Simulation summary

[r²SCAN] NSbTi3 (#12): permittivity at 633 nm (ε1) = 2.2, permittivity at 633 nm (ε2) = 23
[r²SCAN] copper(II) hexafluorotitanate (#2): gap slope with pressure = -26.3 meV/GPa, calculated gap slope with log volume = 0.50 eV, calculated least direct gap slope with log volume = 0.50 eV, log moment slope with log volume = -0.03, hydrostatic bulk modulus = 18.9 GPa
[r²SCAN+rVV10] C12H12CrO6 (R3): electrons per atom (filled shells, O 2p) = 4.6, band centre from the valence band top (filled shells, O 2p) = -5.26 eV
[r²SCAN] Ge6Ru6Sc (#191): mean Bader charge (Sc) = 1.64 e, mean Bader charge (Ru) = -0.35 e, mean Bader charge (Ge) = 0.08 e